Within HSE06 ΔSCF on r2SCAN+rVV10 geometries, a surface Ti atom (bonded to 5 O, and to N of the adsorbate; 0.4 Å below the adsorbate-free surface's top heavy atom) beside the adsorbed product of the step SiMe3(NMe2) → SiMe3* + NMe2* on bare TiO2 anatase (101) surface (coverage 0.86 per nm²) (remark: its lab check passed, but had no case like this; the product may have lower forms; less sure for a transition metal in a compound) is found to have a ΔBE(Ti 2p3/2) vs. the substrate peak of -0.63 eV.